CuMnO2 (#12) was studied in spin-polarised G0W0@r²SCAN, where its energy of the lowest unoccupied d state above the CBM (G0W0 from r2SCAN) equals 0.00 eV.

Mg2VO3 (#164) (start: r²SCAN) was studied in spin-polarised G0W0@r²SCAN, where its energy of the lowest unoccupied d state above the CBM (G0W0 from r2SCAN) equals 0.98 eV.

delafossite cuprous ferrite was studied in spin-polarised G0W0@r²SCAN, where its energy of the lowest unoccupied d state above the CBM (G0W0 from r2SCAN) equals 0.00 eV.